Calculated properties

compound & theory & work of separation per unit area [J/m2] & d$_{min}$ (film–substrate) [Å] & interface dipole potential step ΔV [eV] \\
\hline
tetragonal zirconia(001)/Rb$_{2}$PtS$_{2}$(001) stack & r²SCAN+rVV10 & 0.360 & 3.01 & 1.57 \\